First-principles data

crystal; symmetry; system; method; E_form [eV atom⁻¹]
Gd2Ge2O7 (gadolinium pyrogermanate); C2/m; -; DFT (r2SCAN); -2.76
Zr(S1−xOx)2 (x = 0.2565); P-3m1; random-alloy phase; r2SCAN+rVV10; -2.21